Calculated properties

ZrSc3N4 (R-3m) | r2SCAN | formation enthalpy: -2.15 eV per atom
NaCs2S (P6_3/mmc) | vdW-DF3-opt2 | formation enthalpy: -0.80 eV per atom
AgLi2PS4 (Pmn2_1) | HSE06+D3 | formation enthalpy: -0.82 eV per atom
SnSrSe2 (R-3m) | r2SCAN | formation enthalpy: -1.34 eV per atom
TaMgBa2O6 (Fm-3m) | r2SCAN | formation enthalpy: -3.02 eV per atom
TiMo2Te6 (Cm) | r²SCAN+rVV10 | formation enthalpy: -0.38 eV per atom
cadmium silicon phosphide (CdSiP2) (I-42d) | r2SCAN | formation enthalpy: -0.29 eV per atom [experiment: formation enthalpy -108.8 kJ/mol]
AlLiSiS4 (P-42c) | r²SCAN+rVV10 | formation enthalpy: -1.05 eV per atom
OsMgSr2O6 (I4/m) | r2SCAN | formation enthalpy: -2.47 eV per atom
LiTe2 (Pa-3), non-spin-polarized | r²SCAN+rVV10 | formation enthalpy: -0.41 eV per atom
Zr7TiNb8O24N8 (P1) | HSE06 | formation enthalpy: -2.68 eV per atom
ordered SnAs1.5P0.5 (Imm2) | HSE06 | formation enthalpy: -0.01 eV per atom
Ni4WTa3B4 (Pm) | r2SCAN | formation enthalpy: -0.60 eV per atom
Hg3S2O7 (P1) | rev-vdW-DF2 | formation enthalpy: -0.95 eV per atom
HgSe2 (P3_121) | r2SCAN | formation enthalpy: -0.13 eV per atom
Os3PaB (P-6m2) | r²SCAN+rVV10 | formation enthalpy: -0.13 eV per atom
TiGeVO6 (P4_2nm) | r²SCAN+U | formation enthalpy: -2.55 eV per atom
ReB (P6_3/mmc) | r2SCAN | formation enthalpy: -0.23 eV per atom
AlScTeO6 (P321) | r2SCAN | formation enthalpy: -2.51 eV per atom
AlSi2C4P (I-42m) | HSE06 | formation enthalpy: -0.19 eV per atom
CeLi2P2 (P-3m1) | r²SCAN+rVV10 | formation enthalpy: -1.13 eV per atom
CuSrBS4 (I-4) | r2SCAN | formation enthalpy: -0.88 eV per atom
TaRe2Mn (Fm-3m) | r2SCAN | formation enthalpy: -0.10 eV per atom
Cs2TlCdGaSe4 (P212121) | HSE06 | formation enthalpy: -0.96 eV per atom
zirconium nitride (ZrN) (P6_3/mmc) | r²SCAN+rVV10 | formation enthalpy: -1.98 eV per atom [experiment: ZrN (B1, Fm-3m): formation enthalpy -1.894 eV/atom]
TaK2AsO6 (Fm-3m) | r2SCAN | formation enthalpy: -2.17 eV per atom
HgCuAgSiTe4 (I-4) | r2SCAN | formation enthalpy: -0.15 eV per atom
IrZrCa2Sr3 (P4/nmm) | r2SCAN | formation enthalpy: -0.27 eV per atom
Bi2Al2Ga (I-4) | r2SCAN | formation enthalpy: 0.13 eV per atom
V2BaLiSi4O12 (C2/m) | r²SCAN+U | formation enthalpy: -2.89 eV per atom
MgTe8 (C2) | r²SCAN+rVV10 | formation enthalpy: -0.17 eV per atom
Hg-1234 (HgCu4Ca3Ba2O10) | r²SCAN+U | formation enthalpy: -1.99 eV per atom